DFT results

LAK on r2SCAN geometries run on amorphous InGaZnO4, O atom (bonded to 1 In and 3 Zn; 3.06 Å from the defect) at an O vacancy (charge 0; the missing O was bonded to 3 In; nearest metals In at 1.7 Å, In at 1.8 Å, In at 2.1 Å, Zn at 3.1 Å and In at 3.2 Å) (remark: such values missed their lab check; a learned potential made the glass) finished: ¹⁷O quadrupole coupling C_Q (eQV_zz/h) = -1.32 MHz
r2SCAN run on amorphous Ga-Zn-O with Ga:Zn = 5:1, O atom (bonded to 3 Ga; 3.40 Å from the defect) at an O vacancy (charge 0; the missing O was bonded to 2 Ga and 1 Zn; nearest metals Ga at 1.6 Å, Ga at 1.8 Å, Zn at 2.5 Å, Ga at 3.0 Å and Ga at 3.3 Å) (remark: such values missed their lab check; a learned potential made the glass) finished: ¹⁷O quadrupole coupling C_Q (eQV_zz/h) = 5.53 MHz, asymmetry parameter of the nuclear quadrupole interaction = 0.06
r2SCAN run on amorphous phase of In-Ga-Zn-O with 2:1:1 cation stoichiometry, O atom (bonded to 2 In and 1 Ga; 2.94 Å from the defect) at an O vacancy holding two H (charge 0; as two H on metals; the missing O was bonded to 4 In; nearest metals In at 1.9 Å, In at 2.4 Å, In at 2.6 Å, In at 3.5 Å and In at 3.6 Å) (remark: such values missed their lab check; a learned potential made the glass; includes a lasting rearrangement of the glass) finished: ¹⁷O quadrupole coupling C_Q (eQV_zz/h) = 5.82 MHz, asymmetry parameter of the nuclear quadrupole interaction = 0.49
LAK on r2SCAN geometries run on amorphous phase of In-Ga-Zn-O with 1:3:2 cation stoichiometry, O atom (bonded to 1 Ga and 2 Zn at 1.82 to 2.05 Å), pristine structure from quench run 3 (remark: such values missed their lab check; a learned potential made the glass) finished: ¹⁷O quadrupole coupling C_Q (eQV_zz/h) = 4.33 MHz
LAK on r2SCAN geometries run on amorphous phase of In-Ga-Zn-O with 1:1:2 cation stoichiometry, O atom (bonded to 2 In and 2 Zn; 3.03 Å from the defect) at an O vacancy holding one H (charge -1; as H on metal; the missing O was bonded to 1 In, 1 Ga and 2 Zn; nearest metals Zn at 2.1 Å, In at 2.3 Å, Zn at 2.3 Å, Ga at 2.5 Å and Ga at 3.4 Å) (remark: such values missed their lab check; a learned potential made the glass; metals trap two of the electrons, and in HSE06 such forms are almost never as stable as charge +1; includes a lasting rearrangement of the glass) finished: ¹⁷O quadrupole coupling C_Q (eQV_zz/h) = 1.84 MHz
r2SCAN with semicore states run on amorphous In-Ga-Zn oxide (In:Ga:Zn = 10:1:1), O atom (bonded to 3 In and 1 Ga at 2.05 to 2.19 Å), defect-free, quenched sample 3 (remark: such values missed their lab check; a learned potential made the glass) finished: ¹⁷O quadrupole coupling C_Q (eQV_zz/h) = -1.18 MHz